Simulation summary

1. Be₆CdCaS₈ (space group P4̄2m): MACE-MPA-0 (machine-learned potential) atomic volume 17.7 A^3/atom
2. CaNa₂OF₂ (space group P4/mmm), +0.5% uniaxial strain along [001]: PBE atomic volume 17.0 A^3/atom